DFT results

According to DFT-PBE, LaY2NbO7 (Cmcm, no. 63) has a mean distance from Y to its 4 nearest neighbours of 2.277 Å.

At the PBE+D3(BJ) level, LaYO2I2 (Imma, no. 74) shows a mean distance from Y to its 4 nearest neighbours of 2.241 Å.